Computed values

Task: estimate the r2SCAN result for a neutral vacant Sn site in Sn2PbSSe2 (I4/mmm, #139) (30-atom cell).
Answer: average displacement of first-nearest-neighbor atoms away from the defect site 0.107 Å

Task: estimate the r2SCAN result for the Al3Co2 (10-11) surface (R-3m, #166) (7.1 Å film).
Answer: magnetization M 0.54 μ_B/atom

Q: What does r2SCAN+D3(BJ) give for AlCuRh2 (Fm-3m, #225)?
A: The V/N is 12.8 Å3/atom.

Task: estimate the r2SCAN result for a neutral vacant K site in YKGeS4 (P2_1, #4) (28-atom cell, from the pure elements).
Answer: defect formation energy 4.37 eV

Task: estimate the PBEsol result for a neutral N vacancy (site 2 of 4) in InAlN2 (Pmn21) (32-atom cell) (remark: doubtful).
Answer: net spin magnetization integrated over the cell 0.088 μB and largest local magnetic moment (spin contribution) 0.006 μB

Q: What does r2SCAN+D4 give for the scheelite-type BiLiF4 (101) surface (4.8 Å film)?
A: The electron affinity χ is 1.65 eV.

Task: estimate the LDA result for Yb2GdIn3 (P-3m1) (remark: doubtful: it includes the strain energy of another functional's geometry).
Answer: E_mix (ref. YbIn and GdIn, both Pm-3m) 3.863 meV per atom

Task: estimate the LDA result for a neutral vacant Zn site (next to 3 Pd, 4 Pt and 1 Zn) in Zn4Pd2Pt3 (P-3m1, #164) (36-atom cell).
Answer: density of electronic states g(E) within roughly 0.4 eV on either side of the Fermi level 0.347 states/eV per atom

Task: estimate the GAM result for Zn substituting for Ga in GaZr2Sb3 (P-4m2, #115) (1 in 4).
Answer: energy of substitution 0.64 eV

Task: estimate the PET-OMAD-S+D3(BJ) (machine-learned potential) result for InSrGeH (P3m1, #156).
Answer: bulk modulus B0 47 GPa

Q: What does PBEsol give for AlBaAs2O8 (P-3m1, #164)?
A: The bulk modulus B0 is 73 GPa.

Task: estimate the r2SCAN result for a neutral vacant Ag site (site 1 of 2) in Zn8Ag4La (C2/m, #12) (26-atom cell).
Answer: density of electronic states g(E) within roughly 0.4 eV on either side of the Fermi level 0.451 states/eV per atom

Task: estimate the PBEsol result for Mn substituting for Co in Co3Si (P6_3/mmc, #194) (1 in 18).
Answer: density of electronic states g(E) within roughly 0.4 eV on either side of the Fermi level 1.270 states/eV per atom, spin polarization near the Fermi level -0.07 %, net spin magnetization integrated over the cell 2.8 μB and largest local magnetic moment (spin contribution) 2.022 μB

Task: estimate the LDA result for Ni substituting for Au in Zn3Au2 (P-3m1, #164) (1 in 18).
Answer: density of electronic states g(E) within roughly 0.4 eV on either side of the Fermi level 0.346 states/eV per atom

Q: What does PBEsol give for Sn2PbTe3 (Immm, #71)?
A: The ΔHf is -0.32 eV/atom.

Task: estimate the r2SCAN+D3(BJ) result for Bi substituting for Ti in TiSe2O6 (R3, #146) (1 in 4) (remark: doubtful).
Answer: length of lattice vector c 18.97 Å

Q: What does r2SCAN give for Al2Pt2LaMg (P-3m1, #164)?
A: The density of electronic states g(E) within roughly 0.2 eV on either side of the Fermi level is 0.520 states/eV per atom.

Task: estimate the r2SCAN+rVV10 result for the corundum-type gallium sesquioxide (11-20) surface (5.0 Å film).
Answer: surface energy per unit area 1.85 J m-2

Q: What does GW (G₀W₀@r2SCAN) give for a neutral vacant Ga site in gallium orthoniobate (GaNbO4) (I4_1md, #109) (36-atom cell) (remark: doubtful)?
A: The computed largest energy gap near the Fermi level is 1.489 eV.

Task: estimate the r2SCAN+D4 result for the hexagonal lanthanum tribromide (0001) surface (11.1 Å film).
Answer: E_vac − E_VBM 6.79 eV

Q: What does HSE12s give for In2Ti6N (P-3m1, #164)?
A: The computed electronic band gap is 0.00 eV.

Q: What does rVV10 give for a two-dimensional crystal of CaS2O6 (R3, #146) (2 layers)?
A: The cleavage energy Ecl is 0.16 J m-2.

Q: What does PBEsol+D3(BJ) give for a thin film exposing the (11-20) face of lithium bromide (LiBr) (about 8 Å thick, with Cl for the outermost Br)?
A: The E_vac − E_VBM is 7.24 eV.

Q: What does r2SCAN give for a neutral Mn vacancy (next to 2 Fe and 10 Mn) in Mn7Fe (Fm-3m) (32-atom cell) (remark: doubtful)?
A: The net spin magnetization integrated over the cell is 114 μB.